First-principles data

r2SCAN+D3(BJ) run on gray Se, +1% biaxial strain in the (0001) plane (remark: without LO-TO splitting) finished: ω_max(Γ) = 238 cm⁻¹ [observed: unstrained Se (trigonal selenium, P3121): highest zone-centre phonon 237 cm⁻¹ (single crystal, A1, Raman)]
DFT (PBE) run on YSc6InN8 [Pmm2], -0.75% biaxial strain in the (001) plane finished: atomic volume = 12.0 Å^3/atom